First-principles data

| Formula | Space group | System | Theory | Result |
|---|---|---|---|---|
| LiAlS2 | R-3m | - | DFT (PBEsol) | lowest optical phonon frequency at Γ (imaginary shown as negative) -158.1 1/cm |
| TiTa2Mo | F-43m | - | DFT (PBEsol) | lowest optical phonon frequency at Γ (imaginary shown as negative) 136.2 1/cm |
| Sr2Pd2Ag | P4/mbm | - | DFT (PBEsol) | lowest optical phonon frequency at Γ (imaginary shown as negative) 40.49 1/cm |
| C2H10N2O5 | P21212 | at 8 GPa | rVV10 | lowest optical phonon frequency at Γ (imaginary shown as negative) 67.06 1/cm |
| CaNiO3 | Pm-3m | - | MACE-MPA-0 (machine-learned potential) | lowest optical phonon frequency at Γ (imaginary shown as negative) -86.24 1/cm |
| Y3NiZn2Al3 | P-62m | - | MACE-MPA-0 (machine-learned potential) | lowest optical phonon frequency at Γ (imaginary shown as negative) 101.7 1/cm |
| La2RhIn4Ge2 | I4/mmm | - | MACE-MPA-0 (machine-learned potential) | lowest optical phonon frequency at Γ (imaginary shown as negative) 50.57 1/cm |
| Na2H2Te | C2/c | - | DFT (PBEsol) | lowest optical phonon frequency at Γ (imaginary shown as negative) 43.78 1/cm; direction-averaged optical dielectric constant 4.491; directionally averaged long-wavelength refractive index 2.119 |
| C2H2Cl4 | P21/c | - | SevenNet-l3i5+D3(BJ) (machine-learned potential) | lowest optical phonon frequency at Γ (imaginary shown as negative) 17.55 1/cm |
| Hf2Si3N5 | I4/mmm | - | SevenNet-0 (machine-learned potential) | lowest optical phonon frequency at Γ (imaginary shown as negative) -431.6 1/cm |
| TiBi2 | Pnma | - | PET-OMat-S (machine-learned potential) | lowest optical phonon frequency at Γ (imaginary shown as negative) 46.40 1/cm |
| Ir2Pd2SbAs | P4mm | - | SevenNet-l3i5 (machine-learned potential) | lowest optical phonon frequency at Γ (imaginary shown as negative) 57.34 1/cm |
| BaMgZn2 | R3m | - | hybrid DFT (HSE06) | lowest optical phonon frequency at Γ (imaginary shown as negative) 59.60 1/cm |
| Rh5GaP | P4/mmm | - | hybrid DFT (HSE06) | lowest optical phonon frequency at Γ (imaginary shown as negative) 104.5 1/cm |
| YZn2In | Cmcm | - | PET-OMAD-S (machine-learned potential) | lowest optical phonon frequency at Γ (imaginary shown as negative) 81.32 1/cm |
| SrPdPO6 | P312 | - | hybrid DFT (HSE06) | lowest optical phonon frequency at Γ (imaginary shown as negative) 123.8 1/cm |